[r2SCAN] Ag2NiAl3 [P4/mmm]: electronic density of states near the Fermi level (within about 0.2 eV) = 0.199 states/eV per atom, ħω_p (directional average) = 6.138 eV, free-carrier plasma energy in the ab plane = 6.453 eV, c-axis unscreened plasma energy = 5.454 eV, ⟨ρλ⟩ (orientational average) = 15.21 10⁻¹⁶ Ω m², basal-plane ρλ = 13.77 10⁻¹⁶ Ω m²
[PBEsol] tetragonal AgCuHgSnTe₄ [I-4]: GH = 16.06 GPa, modulus of elasticity (Hill average) = 43.36 GPa, single-crystal elastic constant C11 = 61.97 GPa, single-crystal elastic constant C12 = 41.61 GPa, single-crystal elastic constant C13 = 41.61 GPa, single-crystal elastic constant C33 = 59.39 GPa
[SevenNet-0+D3(BJ) (machine-learned potential)] tetragonal Sr₄SbTe₂Cl [I4/mmm]: GH = 13.75 GPa, modulus of elasticity (Hill average) = 36.31 GPa, single-crystal elastic constant C11 = 78.68 GPa, single-crystal elastic constant C12 = 18.19 GPa, single-crystal elastic constant C13 = 15.74 GPa, single-crystal elastic constant C33 = 52.19 GPa
[r²SCAN+D3(BJ)] rhombohedral Nb₃MoS₈ [R3m], (0001) plane strained biaxially by +3%, remaining dimensions unchanged: lowest zone-centre optic mode frequency (negative when imaginary) = 41.41 cm-1
[BLYP] tetragonal Mg₆AuAg [I4/mmm]: electronic density of states near the Fermi level (within about 0.2 eV) = 0.321 states/eV per atom
[DD-RSH-CAM] hexagonal InAl₃S₄ [P6₃mc]: calculated direct band gap = 3.522 eV
[AM05] RbPCl3F [P1] (remark: doubtful): hole effective mass mh* harmonically averaged over directions = 3.506 m0
[r²SCAN+D4] rhombohedral NaAgBr₂ [R-3m]: calculated energy band gap = 2.78 eV
[PET-MAD-S 1.6 (machine-learned potential)] tetragonal ZrTi₂AlB [P4/mmm]: single-crystal elastic constant C44 = 60.36 GPa, Hill-averaged Poisson ratio = 0.218, polycrystalline longitudinal sound velocity = 7.300 km s⁻¹, transverse elastic wave velocity in the polycrystal = 4.384 km s⁻¹, Debye temperature (elastic) = 563.8 K
[HSE06] tetragonal TiIn₃ [I4/mmm]: calculated energy band gap = 0.00 eV
[r²SCAN+D3(BJ)] monoclinic titanium triselenide [P2₁/m]: lattice parameter along the a axis = 5.311 Å, lattice constant b = 3.545 Å, c lattice constant = 9.248 Å, volumetric mass density = 5.481 g/cc, average distance from each atom to its closest neighbor = 2.452 Å, conventional-cell β = 97.72 deg
[r2SCAN] Y4HfZr3Sb4 [C2/m]: Zr–neighbour distance averaged over the 8 closest atoms = 3.046 Å, Hf–neighbour distance averaged over the 8 closest atoms = 3.039 Å
[PET-MAD-S 1.6 (machine-learned potential)] GaAlSSe2 [Cc], -4.5% biaxial strain in the (001) plane, other dimensions held (remark: without LO-TO splitting): highest Γ-point phonon frequency = 504 cm-1
[PBEsol] orthorhombic LaAg₂Pt₃ [Cmmm]: bulk modulus B = 145 GPa
[PBEsol] monoclinic Mg₂Al₃GaO₈ [Cm] (remark: doubtful): hole effective mass mh* harmonically averaged over directions = 1.260 m0
[HSEsol] hexagonal Li₂CuAs [P6₃/mmc]: V/N = 14.6 Å³/atom
[PET-MAD-S 1.6 (machine-learned potential)] orthorhombic ZrSc₂Pt₃Pd₃In₃ [Imm2], -1% (100) biaxial strain (remark: without LO-TO splitting): highest Γ-point phonon frequency = 226 cm-1
[PET-OMAD-S (machine-learned potential)] ZrRhPtAu [Pmmm]: ΔEf = -0.82 eV per atom
[PET-OMat-S (machine-learned potential)] tetragonal Na₂LiInI₄ [I4/mmm] (remark: without LO-TO splitting): highest Γ-point phonon frequency = 247 cm-1
[HSE06] Ca2AgY [P4mm], on the lattice of Ca2MgY: calculated energy band gap = 0.00 eV
[optB88-vdW] rhombohedral SnSiC₃ [R-3m], in the unit cell of GeSiC₃: electronic density of states near the Fermi level (within about 0.2 eV) = 0.116 states/eV per atom
[OFR2] SrPb2Bi [P4/mmm], -0.8% biaxial strain in the (110) plane: electronic density of states near the Fermi level (within about 0.2 eV) = 0.578 states/eV per atom, mean Fermi velocity ⟨vF⟩ = 6.106 10⁵ m/s, strain energy = 1.317 meV atom⁻¹, avg. in-plane stress (+ = tension) = -0.619 GPa
[MS0] trigonal KLiBe₂As₂ [P-3m1]: ΔEf = -0.52 eV per atom
[r2SCAN] orthorhombic Ti₈PbGe₃ [Imm2], 5 GPa: maximum distance from Ge to its first-shell neighbors = 2.957 Å, volumetric strain = -3.446 %
[r²SCAN+D3(BJ)-ATM] SnGeSiO6 [P312], -4.5% biaxial strain in the (0001) plane: calculated energy band gap = 3.85 eV
[rSCAN] rhombohedral vanadium diboride [R-3m], uniaxially strained by +1.6% along [0001], zero transverse strain: electronic density of states near the Fermi level (within about 0.2 eV) = 0.195 states/eV per atom
[r²SCAN+rVV10] trigonal Ru₂W₃CN₄ [P3m1]: V/N = 10.3 Å³/atom
[r²SCAN+D3(BJ)-ATM] monoclinic CsRbLiSb [P2₁/m]: calculated energy band gap = 1.46 eV
[SevenNet-0 (machine-learned potential)] tetragonal Ga₇PSb₆ [I-4m2]: ΔEf = -0.15 eV per atom
[r²SCAN-L] tetragonal RhPt₂Sn [P4/mmm], uniaxially strained by +2.4% along [110], zero transverse strain: electronic density of states near the Fermi level (within about 0.2 eV) = 0.713 states/eV per atom, mean Fermi velocity ⟨vF⟩ = 2.770 10⁵ m/s
[r2SCAN] dolomite-type SrMgC₂O₆ (remark: doubtful): hole effective mass mh* harmonically averaged over directions = 3.884 m0
[r²SCAN+rVV10] cubic Sn₆SiO₈ [F-43m]: ΔEf = -1.72 eV per atom